ligand-exchange equilibrium [NbO(H₂PO₄)(OH)₂(H₂O)₂] + H₃PO₄ ⇌ [NbO(H₂PO₄)₂(OH)(H₂O)₂] + H₂O in water, ligand, in any protonation state: phosphate
functional: ωB97M-V/C-PCM//B3LYP-D4 with no outer waters
remark: not checked against measurements, and ωB97M-V/SMD's mean absolute error on binding constants is 9.3 log units
log K value for the reaction at 25 °C: 6.9

aqueous-phase reaction [Zr(OH)₂(H₂O)₆]²⁺ + C₃H₄O₄ → [Zr(C₃H₃O₄)(OH)(H₂O)₄]²⁺ + 3 H₂O, ligand, in any protonation state: malonate
functional: r2SCAN-D4/SMD//B3LYP-D4 with 12 explicit outer waters
remark: not checked against measurements, and ωB97M-V/SMD's mean absolute error on binding constants is 2.5 log units
log K value for the reaction at 25 °C: 3.6

aqueous-phase reaction [Ti(C₅H₇O₂)(OH)(H₂O)₃]²⁺ + C₅H₈O₂ → [Ti(C₅H₇O₂)₂(H₂O)₂]²⁺ + 2 H₂O, ligand, in any protonation state: acetylacetonate
functional: LC-ωPBE-D3(BJ)/SMD//B3LYP-D4 with no outer waters
remark: not checked against measurements, and ωB97M-V/SMD's mean absolute error on binding constants is 9.3 log units
log K value for the reaction at 25 °C: -0.1

reaction of [Mo(OH)₄(H₂O)₂] with C₂H₅NO₂ in water to give [Mo(C₂H₄NO₂)(OH)₃(H₂O)] and 2 H₂O, ligand, in any protonation state: glycinate
functional: r2SCAN-D4/SMD//B3LYP-D4 with 12 explicit outer waters
remark: not checked against measurements, and ωB97M-V/SMD's mean absolute error on binding constants is 2.5 log units
log K value for the reaction at 25 °C: 2.7

reaction [VO₂(C₂H₄O₂)(H₂O)₃]⁺ + C₂H₄O₂ ⇌ [VO₂(C₂H₄O₂)₂(H₂O)₂]⁺ + H₂O in aqueous solution, ligand, in any protonation state: acetate
functional: PBE0-D3(BJ)/SMD//B3LYP-D4 with no outer waters
remark: not checked against measurements, and ωB97M-V/SMD's mean absolute error on binding constants is 9.3 log units
log K value for the reaction at 25 °C: -1.9

the aqueous equilibrium [NbO(OH)3(H2O)2] + C10H16N2O8 ⇌ [NbO(C10H13N2O8)(H2O)] + 4 H2O, ligand, in any protonation state: ethylenediaminetetraacetate
functional: ωB97M-V/SMD//B3LYP-D4 with no outer waters
remark: not checked against measurements, and ωB97M-V/SMD's mean absolute error on binding constants is 9.3 log units
log K value for the reaction at 25 °C: 15.7
standard Gibbs energy of reaction (ΔrG°) at 25 °C: -89.4 kJ/mol

complex formation in water (C₃H₄O₄ + [WO₂(C₃H₂O₄)(OH)₂]²⁻ → [WO₂(C₃H₂O₄)₂]²⁻ + 2 H₂O), ligand, in any protonation state: malonate
functional: PBE0-D3(BJ)/SMD//B3LYP-D4 with no outer waters
remark: not checked against measurements, and ωB97M-V/SMD's mean absolute error on binding constants is 9.3 log units
log K value for the reaction at 25 °C: 6.7

ligand-exchange equilibrium [NbO(OH)₃(H₂O)₂] + C₂H₄O₂ ⇌ [NbO(C₂H₃O₂)(OH)₂(H₂O)₂] + H₂O in water, ligand, in any protonation state: acetate
functional: DLPNO-CCSD(T)/CBS//B3LYP-D4 plus ωB97M-V/SMD solvation with no outer waters
remark: not checked against measurements, and ωB97M-V/SMD's mean absolute error on binding constants is 9.3 log units
log K value for the reaction at 25 °C: 2.1